Simulation summary

compound & space group & case & functional & remark & result \\
\hline
RuSi & Pm$\bar{3}$m, #221 & Ru$_{i}$ center & r²SCAN & not checked against measurements & effective defect formation energy in the stoichiometric compound at 300 °C 8.30 eV \\
gas-phase reaction Si(nBu)Cl3 → SiHCl3 + C4H8 & - & C4H8: 1-butene & CCSD(T)//PBE0-D3(BJ) & not checked against measurements & 298 K reaction enthalpy 136.2 kJ mol⁻¹ \\
low-density amorphous InGaZnO$_{4}$ (4.75 g/cm³) with an O vacancy & - & number of atoms: 168, sample index: 7, Fermi level: CBM, reference: ½O$_{2}$ & DD-PBE0 & a learned potential made the glass; not checked against measurements & ΔE$_{f}$(min) + ΔE$_{m}$(long-range) for charge state +2 5.71 eV \\
sapphire (Al$_{2}$O$_{3}$) & - & Er$_{Al}$ center & DD-RSH-CAM & the carriers may be the host's own & emission FWHM at 300 K for electron capture in charge state +1 0.93 eV \\